First-principles data

Crystal & Symmetry & Method & Average volume per atom [Å³/atom] \\
\hline
hexagonal antiperovskite Ba$_{3}$SbN & - & r2SCAN & 33.3 \\
CsSrAs & Pnma & r²SCAN+rVV10 & 36.8 \\
K$_{3}$Sn$_{3}$BiAs$_{2}$ & Cmc2$_{1}$ & r2SCAN & 33.9 \\
Hg3Nb2O2F8 & Cm & r²SCAN+rVV10 & 16.9 \\
γ-InSe & R3m & r²SCAN+rVV10 & 29.4 \\
Ca$_{3}$N$_{2}$ & Pbcn & r2SCAN & 17.4 \\
AuSiSb & Cc & r²SCAN+D4 & 23.6 \\
Rb$_{3}$CuTiS$_{4}$ & C2 & LDA & 28.1 \\
SrPd$_{3}$Zn$_{2}$ & P$\bar{3}$m1 & r2SCAN & 18.9 \\
KGeCl$_{3}$ & R$\bar{3}$ & r²SCAN+rVV10 & 29.9 \\
TlAlTe2 & I4/mcm & r²SCAN+rVV10 & 31.0 \\
CuAu2Zn & Fm-3m & r2SCAN & 15.0 \\
Hg$_{2}$Sb$_{4}$O$_{5}$Br$_{4}$ & P2$_{1}$/c & r2SCAN & 26.0 \\
CaPb$_{2}$As$_{2}$ & R$\bar{3}$m & r²SCAN+rVV10 & 28.4 \\
Mg2RhSi & F-43m & r2SCAN & 14.9 \\
PaPtP & P6$_{3}$/mmc & PBEsol & 18.6 \\